Computed values

* GeAsSe (Pnna), interstitial Pt: DFT-HSE06 (remark: this charge state isn't settled) shortest Pt–As bond length, q = +4 2.42 angstrom, shortest Pt–As bond length, q = +2 2.38 angstrom, shortest Pt–As bond length, q = +1 2.38 angstrom, shortest Pt–As bond length, q = 0 2.37 angstrom, shortest Pt–As bond length, q = -2 2.37 angstrom